Calculated properties

| Formula | Symmetry | Case | Method | Remark | Result |
|---|---|---|---|---|---|
| adsorbed CCCCC on Mo(110) | - | - | optB88-vdW//rev-vdW-DF2 | the same calculation in rev-vdW-DF2 missed its lab check | formation energy w.r.t. CH4(g) + H2(g) 5.91 eV |
| amorphous indium gallium zinc oxide with an atomic ratio of In:Ga:Zn = 4:2:3 | - | Ga atom (bonded to 4 O at 1.80 to 1.88 Å), quenched sample no. 3, free of defects | r2SCAN with semicore states | such values missed their lab check; a learned potential made the glass; the sign means little, as η is near 1 | C_Q(⁷¹Ga) -16.9 MHz |
| NiAl | Pm-3m, no. 221 | freestanding 0.72-nm-thick (100)-oriented thin film, 5 atomic layers thick, Al-terminated top and bottom, current in the [011] direction at 300 K | RPBE on rescaled r2SCAN geometries | not checked against measurements; a slightly lower magnetic state may exist | Sharvin conductance per unit width 12.0 G₀/nm; Sharvin conductance per unit area 1.28 ×10¹⁵ S/m²; ballistic conductance per unit area normalised by its bulk value 1.28; conductivity relative to bulk at the same constant relaxation time 1.17 |
| amorphous phase of InGaZnO4 (270 K/ps quench) | - | O atom (bonded to 1 Ga and 2 Zn; to 1 Ga and 3 Zn without the defect; 2.46 Å from the defect) at an O vacancy (charge 0; the missing O was bonded to 1 In and 2 Ga; nearest metals Ga at 1.7 Å, In at 2.0 Å, Ga at 2.1 Å, Ga at 3.0 Å and Zn at 3.3 Å) | r²SCAN | such values missed their lab check; a learned potential made the glass; the sign means little, as η is near 1 | oxygen-17 quadrupolar coupling C_Q 4.10 MHz; electric field gradient asymmetry parameter 0.91 |
| free-standing 2H-MoSe2 monolayer with Mo replacing one Se atom and a neighbouring Se atom missing from the same plane | - | - | HSE | - | stable charge state at midgap Fermi level 0.00 e; most positive stable charge state 1 e; lowest stable charge state -1 e |
| the gas-phase dissociation TaCl4(dmae)⁻ → TaCl3(dmae) + Cl⁻ | - | dmae: 2-dimethylaminoethoxo | ωB97M-V//ωB97X-D3(BJ) | not checked against measurements | dissociation energy at 0 K 2.28 eV |
| dried a-SiO2 substrate with strained Si exposed at the surface and free OH at 1.4 groups/nm² | - | reaction SnCl4 → SnCl3* + Cl* (opening one of the surface's Si-O bonds), in-plane cell area 1.45 nm² | optB88-vdW//r2SCAN+rVV10 | r2SCAN+rVV10 missed its lab check on barriers; an unconfirmed saddle; one patch of a glass that a learned potential made; the slab has a lower form | activation barrier from the adsorbed state 0.66 eV; apparent barrier (transition state vs. separated reactants) -0.28 eV |
| reaction step RhCl3* + Al(CH3CH(CH2)CH3)2* → RhCl2* + Al(CH3CH(CH2)CH3)2Cl* on RhAl(110) with both Al and Rh in the terminating layer | - | - | harmonic transition-state theory on rev-vdW-DF2 | this method missed its lab check on barriers | log10 of the site-normalized forward rate constant in s⁻¹ at unit coverages, 200 °C 5.3; log10 of the site-normalized forward rate constant in s⁻¹ at unit coverages, 300 °C 6.6; log10 of the site-normalized forward rate constant in s⁻¹ at unit coverages, 400 °C 7.6 |
| gas-phase dissociation GeEt3Cl → GeEt2Cl + C2H5 | - | - | PBE0-D3(BJ)//ωB97X-D3(BJ) | not checked against measurements | bond strength (BDE, 0 K) 3.12 eV |
| oxygen vacancy near the a-Al2O3/a-InGaZnO4 interface | - | a-Al2O3 side, 1.4 Å from interface 2, site with 3 Al nearest neighbors, Fermi level at the valence band maximum of a-InGaZnO4, O2 molecule reference | HSE | one site in one model; not checked against measurements | formation energy, charge state +1 3.98 eV; formation energy, charge state 0 6.59 eV |
| the gas-phase dissociative electron attachment e⁻ + SiF3(StBu) → SiF2(StBu) + F⁻ | - | - | B2GP-PLYP-D3(BJ)//ωB97X-D3(BJ) | not checked against measurements | thermochemical threshold at 0 K 3.45 eV |
| HfZrO4 | Pc | C on O's site next to Ta on Hf's site, polar orthorhombic phase, Hf and Zr in alternate (001) planes, charge -1, at a 4-fold site of O, C1 symmetry, local vibrational mode: the only one, mainly a stretch of Ta-C | PBEsol at r2SCAN's lattice | its lab check passed, but had no case like this | harm. freq. 893 cm-1 |
| Si–N bond cleavage in Si(CH2SiH3)(OH)2-NHSiH3 (a cluster model of SiCN) by H3PO4 in aqueous solution | - | associative pathway, 3 additional explicit waters, etchant concentration 1 mol/L | ωB97M-V/C-PCM//B3LYP-D4 | this method missed its lab check | reactant-complex free energy at 25 °C, referenced to the free reactants 22.0 kJ mol⁻¹; relative Gibbs energy of TS1 (Si-O formation, 25 °C, separated reactants taken as zero) 42.9 kJ mol⁻¹; free energy of the adduct intermediate relative to the isolated reactants at 25 °C 13.5 kJ mol⁻¹; ΔG‡(TS2) with respect to the separated reactants for Si–N bond scission at 25 °C 14.0 kJ mol⁻¹; Gibbs energy ΔG of the post-reactive complex relative to the reactants at infinite separation (25 °C) -37.8 kJ mol⁻¹ |
| the gas-phase reaction Al(N(CH3)2)2(iPr-amd) → Al(CH3CH(CH3)NC(CH2)NCH(CH3)CH3)(N(CH3)2) + HN(CH3)2 | - | iPr-amd: N,N'-diisopropylacetamidinate | transition-state theory on r2SCAN-D4//PBE0-D3(BJ) with Lindemann falloff | the same calculation in ωB97M-V missed its lab check on main-group rates; the saddle lies below the separated products | log₁₀ of the unimolecular rate constant k_uni (s⁻¹) at 300 °C in 100 Pa of N2 -3.1 |
| organosilicate glass (SiCOH) with CH2 as a quarter of its bridges (modelled as Si32C16O48H32) | - | reaction Si-O + H2O → Si-OH + H-O of one molecule with one Si-O bond, mean over 3 typical bonds | rev-vdW-DF2 on r2SCAN+rVV10 geometries | the same calculation in r2SCAN+rVV10 missed its lab check on reaction energies; the glass is a bond-switching model | overall reaction energy from the free gas molecule and guest-free glass to the product (negative if downhill) 0.78 eV |
| unimolecular decomposition of the free SiH3(OH) cation to H + SiH2(OH)⁺ | - | - | ωB97M-V//ωB97X-D3(BJ) | not checked against measurements | dissociation energy at 0 K 0.29 eV |
| gaseous HfOI⁺ | - | cation of: iodooxohafnium | ωB97M-V//ωB97X-D3(BJ) | - | multiplicity of the most stable spin state 1 |
| dissociation of adsorbed CH2CCCHCHC into adsorbed CHCCCHCHC and H on Rh(211) | - | - | harmonic transition-state theory on rev-vdW-DF2 | this method missed its lab check on barriers | log10 of the forward rate coefficient in s⁻¹ at 200 °C 7.8; log10 of the forward rate coefficient in s⁻¹ at 300 °C 8.8; log10 of the forward rate coefficient in s⁻¹ at 400 °C 9.5; log10 of the reverse rate constant in s⁻¹ at 300 °C, per site at unit coverages 6.6 |
| bare monoclinic-phase ZrO2 (-111) substrate | - | C atom (bonded to O and 2 C, and to O of the surface) of intact adsorbed hexafluoroacetylacetone (enol), 0.75 nm⁻² coverage | r2SCAN ΔSCF on r2SCAN+rVV10 geometries | its lab check passed, but had no case like this; at best metastable, as a reacted form is lower | binding energy Eb of the carbon 1s level with respect to the vacuum level of the surface without adsorbates (calibrated to one measured line) 293.77 eV |
| gas-phase dissociation GeCl2(OEt)⁺ → GeCl(OEt) + Cl⁺ | - | - | ωB97M-V//ωB97X-D3(BJ) | not checked against measurements | dissociation energy at 0 K 6.87 eV |
| gallium zinc oxide (amorphous, 2 Ga per 1 Zn) | - | O atom (bonded to 2 Ga and 1 Zn; 3.95 Å from the defect) at an O vacancy holding one H (charge -1; as H on metal; the missing O was bonded to 2 Ga and 1 Zn; nearest metals Ga at 1.4 Å, Zn at 1.5 Å, Ga at 2.1 Å, Zn at 3.1 Å and Ga at 3.3 Å) | r²SCAN | such values missed their lab check; a learned potential made the glass; metals trap two of the electrons, and in HSE06 such forms are almost never as stable as charge +1 | oxygen-17 quadrupolar coupling C_Q 5.98 MHz; electric field gradient asymmetry parameter 0.60 |
| Ga–P bond cleavage in Ga(OH)2(H2O)-PH2 (a cluster model of GaP) by HF in aqueous solution | - | pathway with the entering group first bound to the metal, at 1 M etchant with 4 more explicit waters | r2SCAN-D4/SMD//B3LYP-D4 | this method missed its lab check; includes the metal's uptake of water; the metal may hold too few waters | reactant-complex free energy at 25 °C, referenced to the free reactants -23.2 kJ mol⁻¹; Gibbs free energy of the first transition state (H transfer) relative to the separated reactants at 25 °C 19.8 kJ mol⁻¹; Gibbs energy of the first intermediate relative to the separated reactants (with the bond whole and no new group other than water on the metal, 25 °C) 9.3 kJ/mol; ΔG‡(TS2) with respect to the separated reactants for Ga–F bond formation at 25 °C 24.3 kJ mol⁻¹; G_rel of intermediate 2 after coordination of a new non-water ligand to the metal and before bond cleavage (25 °C, reference: separated reactants) -24.1 kJ mol⁻¹; Gibbs energy ΔG of the post-reactive complex relative to the reactants at infinite separation (25 °C) -38.0 kJ mol⁻¹ |
| TiSi2 | Fddd, no. 70 | Zr-for-Si substitution, a < b < c | PBEsol + defect scattering theory | not checked against measurements | Δρ0,avg/c in the dilute limit 33.8 μΩ cm per at.% |
| LaOsSi3 | I4mm, no. 107 | cell and coordinates from the r²SCAN meta-GGA | r2SCAN with spin–orbit coupling + Boltzmann transport with a constant mean free path | the same calculation in r2SCAN missed its lab check | ordinary RH at 295 K (H ∥ a, low-field limit, negative if electron-like) 1.51 ×10⁻¹⁰ m³/C; 295 K low-field ordinary Hall coefficient (B along c, electrons negative, holes positive) 1.46 ×10⁻¹⁰ m³/C; 295 K ordinary Hall coeff. (low field, avg. over directions, − for electrons, + for holes) 1.49 ×10⁻¹⁰ m³/C |
| butanal adsorbed on bare α-MoO3(010) | - | not dissociated, surface concentration 0.77E14 cm-2 | r2SCAN+rVV10 | - | E_ads (negative for stable adsorption) -0.52 eV |
| a-HfO2/a-SiO2 capacitor with TiN(001) top and bottom electrodes and an extra 1.7 O atoms per nm² | - | Si atom (bonded to 4 O at 1.63 to 1.67 Å; 2.3 Å from the defect's centre; 3.5 Å into the amorphous SiO2 from the electrode's outer plane) at interstitial H (2.3 Å into the amorphous SiO2 from the electrode's outer plane) in a stack | LAK ΔSCF on r2SCAN geometries | atoms' shifts narrowly missed their lab check; one small model of the interface; the shift's zero is unsure by a few tenths of an eV; the frozen core made Si's shifts 12% too large in test molecules | Si 2p core-level shift relative to the mean binding energy 3 to 5.5 Å from the metal in defect-free amorphous SiO2 0.75 eV |
| silicon (100) surface in the 2×1 reconstruction with one hydrogen atom bonded to each dimer atom | - | C atom (in C2H2; bonded to H and C, and to Si of the surface; one of 2 alike) of reacted C2H2 (inserted into a surface Si-Si bond), 0.85 nm⁻² coverage | r2SCAN ΔSCF on r2SCAN+rVV10 geometries | not checked against measurements; other products may be lower | initial-state part of the C 1s shift (relative to C bonded to H and C in gaseous C2H2) 0.40 eV |
| shorted MIM structure with cobalt-terminated CoAl(001) plates and a (001)-oriented P4mm KNbO3 insulator | - | 17 cation planes thick, ending in KO, CsCl-type CoAl strained to fit the film, abrupt single-domain model, at the interface that the polarization points away from | r2SCAN+rVV10 | not checked against measurements | distance along the interface normal from the film's last cations to the 1st electrode layer 2.27 Å; rumpling of the electrode's first atomic plane 0.27 Å; areal Bader charge density of the nearer half of the electrode 2.07 e/nm²; average atoms-in-molecules (AIM) charge q(O) of the film's outermost oxygen -1.15 e; furthest extent of the film's oxygen beyond its last cation layer towards the electrode 0.34 Å |
| hydroxylated α-Al2O3(0001), with 15.3 bridging OH per nm² | - | surface O atom (bonded to H and 2 Al, and to In of the adsorbate; donating 2 H bonds to O; 0.1 Å above the adsorbate-free surface's top heavy atom) beside intact adsorbed InMe3, coverage 0.73 per nm² | HSE06 ΔSCF on r2SCAN+rVV10 geometries | its lab check passed, but had no case like this | binding energy Eb of the oxygen 1s level with respect to the vacuum level of the surface without adsorbates (calibrated to one measured line) 535.83 eV; O 1s core-level shift with respect to the substrate line 1.67 eV |
| wurtzite CdSe | - | C-for-Se substitution, best-case growth conditions for incorporation, μ_C = 0 eV and μ_Se = -1.45 eV with the elemental standard states as zero | r2SCAN+rVV10 with HSE06 band edges | not checked against measurements | formation energy with the Fermi level at midgap 4.92 eV |
| Al(CH3)I2 on Al-terminated θ-CuAl2(001) | - | - | RPBE//rev-vdW-DF2 | the same calculation in rev-vdW-DF2 missed its lab check on binding energies | G_ads (harmonic), 10 Pa, 200 °C 0.25 eV; G_ads (harmonic), 10 Pa, 300 °C 0.52 eV; G_ads (harmonic), 10 Pa, 400 °C 0.79 eV |
| hcp Cd | P63/mmc, no. 194 | cell and coordinates from the r²SCAN meta-GGA | r2SCAN with spin–orbit coupling | - | ⟨vF⟩ 15.8 ×10⁵ m/s |